Calculated properties

Task: estimate the DFT (LDA) result for the (110) surface of Zr in Fm-3m (11.0 Å film).
Answer: density of states within about 0.2 eV of the Fermi energy 1.640 states/eV per atom

Q: What does DFT (LDA) give for the (100) surface of Mn2PuSi2 in I4/mmm (3.8 Å thick film)?
A: The density of states within about 0.2 eV of the Fermi energy is 1.168 states/eV per atom and the degree of spin polarisation around E_F is 54.37 %.